At the LDA level, cubic Cd3MgBa4 [Im-3m, cubic] (remark: doubtful: it includes the strain energy of another functional's geometry) shows an energy of mixing ΔE_mix (reference states: BaMg and BaCd, both in space group Pmma) of 4.455 meV/atom.